Computed values

LDA on rescaled PBEsol geometries gives the B step (close-packed, with a triangular microfacet) on the (111) surface of Co (Fm-3m) (unreconstructed, one layer high, from the vicinal (775) surface with terraces 13.4 Å wide) (remark: such dipoles came out smaller than the few measured ones) a step dipole moment per repeat unit (positive when it reduces the work function) of 0.208 D. LDA on rescaled PBEsol geometries predicts that the step edge parallel to [-111] between (211) terraces of W (#229) (unreconstructed, one layer high, from the vicinal (734) surface with terraces 15.6 Å wide) (remark: rough, as it depends on the slab's thickness; such dipoles came out smaller than the few measured ones) has a step dipole moment per repeat unit (positive when it reduces the work function) of -0.028 D.